1. reactant complex of the gas-phase abstraction Cu(P(CH3)3)(acac) + OH → Cu(P(CH2)(CH3)2)(acac) + H2O, doublet; acac: acetylacetonate: ωB97X-D3(BJ) C–H separation for the bond that undergoes scission in the reaction 1.10 Å, C-H Mayer bond order (bond broken by the reaction) 0.93, r(O–H) for the bond made in the reaction 2.60 Å, Mayer bond order of the O–H bond formed in the reaction 0.00
2. gas-phase oxidative addition Ir(hfac)(CO)<sub>2</sub> + CH<sub>4</sub> -> IrH(hfac)(CH<sub>3</sub>)(CO)<sub>2</sub> (hfac = hexafluoroacetylacetonate), hfac: hexafluoroacetylacetonate: ωB97X-D3(BJ) internuclear distance R(C-H) of the ruptured bond in the reaction product 2.55 Å, MBO of the broken C–H bond in the product 0.04, product Ir-C bond length (bond formed by the reaction) 2.09 Å, Mayer bond order of the product's new iridium–carbon bond 0.90, product Ir-H bond length (bond formed by the reaction) 1.57 Å, Mayer bond order of the product's new iridium–hydrogen bond 0.89
3. product complex of the gas-phase abstraction Ir(EtCp)(CO)2 + O → Ir(cyclo[C(CHCH3)CHCHCHCH])(CO)2 + OH, triplet state: ωB97X-D3(BJ) C–H separation for the bond that undergoes scission in the reaction 4.32 Å, C-H Mayer bond order (bond broken by the reaction) 0.00, r(O–H) for the bond made in the reaction 0.97 Å, Mayer bond order of the O–H bond formed in the reaction 0.97
4. transition state of the gas-phase abstraction Rh(MeCp)(chd) + CH3 → Rh(cyclo[CH2CHCHCHCHCH])(MeCp) + CH4, doublet path; chd: 1,3-cyclohexadiene: ωB97X-D3(BJ) d(C–H) of the breaking bond 1.26 Å, MBO(C–H) for the breaking bond 0.59, forming C–H bond length 1.46 Å, Mayer bond order (MBO) of the C–H bond being formed 0.45
5. the reactant complex of the gas-phase abstraction Zn(C2H5)2 + O → Zn(CH3CH)(C2H5) + OH, triplet: ωB97X-D3(BJ) C–H separation for the bond that undergoes scission in the reaction 1.10 Å, C-H Mayer bond order (bond broken by the reaction) 0.95, r(O–H) for the bond made in the reaction 3.43 Å, Mayer bond order of the O–H bond formed in the reaction 0.00
6. reactant complex of the gas-phase abstraction Ni(tmeda)Cl2 + O → Ni(CH3N(CH3)CH2CHN(CH3)CH3)Cl2 + OH, triplet; tmeda: tetramethylethylenediamine: ωB97X-D3(BJ) C–H separation for the bond that undergoes scission in the reaction 1.10 Å, C-H Mayer bond order (bond broken by the reaction) 0.92, r(O–H) for the bond made in the reaction 3.40 Å, Mayer bond order of the O–H bond formed in the reaction 0.00
7. transition state of the gas-phase abstraction Cu(iPr-amd) + O → Cu(CH3CH(CH3)NC(CH3)NC(CH3)CH3) + OH, triplet path; iPr-amd: N,N'-diisopropylacetamidinate: ωB97X-D3(BJ) d(C–H) of the breaking bond 1.27 Å, MBO(C–H) for the breaking bond 0.59, forming O–H bond length 1.32 Å, Mayer bond order (MBO) of the O–H bond being formed 0.38
8. reactant complex of the gas-phase abstraction Mo(PhMe)2 + OH → Mo(cyclo[C(CH2)CHCHCHCHCH])(PhMe) + H2O, S = 1/2: ωB97X-D3(BJ) C–H separation for the bond that undergoes scission in the reaction 1.11 Å, C-H Mayer bond order (bond broken by the reaction) 0.92, r(O–H) for the bond made in the reaction 2.21 Å, Mayer bond order of the O–H bond formed in the reaction 0.09
9. gas-phase abstraction Ru(EtCp)(dmpd) + F → Ru(cyclo[C(CH2CH2)CHCHCHCH])(dmpd) + HF, dmpd: 2,4-dimethylpentadienyl: ωB97X-D3(BJ) bond length r(C–H) (reactant 1, reacting bond) 1.10 Å, C-H Mayer BO (reacting bond, reactant 1) 0.97, Hirshfeld charge of Ru in the first reactant 0.34 e, q<sub>Hirshfeld</sub>(C) at the reaction site in the first reactant -0.12 e
10. the gas-phase oxidative addition Ru(PhEt) + CH4 → RuH(PhEt)(CH3), PhEt: ethylbenzene: ωB97X-D3(BJ) internuclear distance R(C-H) of the ruptured bond in the reaction product 2.37 Å, MBO of the broken C–H bond in the product 0.05, product Ru-C bond length (bond formed by the reaction) 2.05 Å, Mayer bond order of the product's new ruthenium–carbon bond 0.98, product Ru-H bond length (bond formed by the reaction) 1.60 Å, Mayer bond order of the product's new ruthenium–hydrogen bond 0.90
11. reactant complex of the gas-phase abstraction Rh(cod)Cp + Br → Rh(cyclo[CH2CH2CHCHCH2CHCHCH])Cp + HBr, doublet; cod: 1,5-cyclooctadiene: ωB97X-D3(BJ) C–H separation for the bond that undergoes scission in the reaction 1.10 Å, C-H Mayer bond order (bond broken by the reaction) 0.92, r(Br–H) for the bond made in the reaction 2.78 Å, Mayer bond order of the Br–H bond formed in the reaction 0.00
12. reactant complex of the gas-phase abstraction Rh(EtCp)(cod) + OH → Rh(cyclo[C(CHCH3)CHCHCHCH])(cod) + H2O, doublet; cod: 1,5-cyclooctadiene: ωB97X-D3(BJ) C–H separation for the bond that undergoes scission in the reaction 1.10 Å, C-H Mayer bond order (bond broken by the reaction) 0.92, r(O–H) for the bond made in the reaction 2.63 Å, Mayer bond order of the O–H bond formed in the reaction 0.00
13. Sc(N(CH<sub>3</sub>)<sub>2</sub>)3 + O → Sc(CH<sub>3</sub>NCH<sub>2</sub>)(N(CH<sub>3</sub>)<sub>2</sub>)2 + OH in the gas phase: ωB97X-D3(BJ) bond length r(C–H) (reactant 1, reacting bond) 1.11 Å, C-H Mayer BO (reacting bond, reactant 1) 0.95, Hirshfeld charge of Sc in the first reactant 0.68 e, q<sub>Hirshfeld</sub>(C) at the reaction site in the first reactant -0.07 e
14. reactant complex of the gas-phase abstraction Ti(CH3)2Cp2 + CH3 → Ti(CH2)(CH3)Cp2 + CH4, S = 1/2: ωB97X-D3(BJ) C–H separation for the bond that undergoes scission in the reaction 1.10 Å, C-H Mayer bond order (bond broken by the reaction) 0.94, r(C–H) for the bond made in the reaction 3.40 Å, Mayer bond order of the C–H bond formed in the reaction 0.00
15. gas-phase abstraction TS for Si(CH<sub>3</sub>)<sub>4</sub> + H → Si(CH<sub>2</sub>)(CH<sub>3</sub>)<sub>3</sub> + H<sub>2</sub>, S = 1/2 pathway: ωB97X-D3(BJ) d(C–H) of the breaking bond 1.38 Å, MBO(C–H) for the breaking bond 0.44, length of the forming H–H bond 0.94 Å, Mayer bond index of the incipient H–H bond 0.52